At the DFT (r2SCAN) level, a Co dopant on a Sc site (Co_Sc) in C-type scandium sesquioxide (Wyckoff 8a site, 6-fold coordinated by O, mean neighbour distance 2.12 Å) shows a Bader charge of the Co atom (defect charge +2) of 1.80 e, a Bader charge of the Co atom (defect charge +1) of 1.70 e, a Bader charge of the Co atom (defect charge -1) of 1.37 e and a Bader charge of the Co atom (defect charge -2) of 0.90 e. According to DFT (r2SCAN), interstitial Co (Co_i) in ordered Ga0.25Al0.75P (P-43m, no. 215) (atomically ordered alloy) has a Bader charge of the Co atom (defect charge +1) of 0.26 e, a Bader charge of the Co atom (defect charge 0) of 0.07 e and a Bader charge of the Co atom (defect charge -1) of -0.19 e.